YAG (Y3Al5O12) in Ia-3d, Be on Al's site, on the 24d site with 4 O neighbours at a mean 1.77 Å | DD-RSH-CAM | Be–O nearest-neighbour bond length for charge -1: 1.71 angstrom | beryllium displacement from the lattice site in the -1 charge state: 0.00 angstrom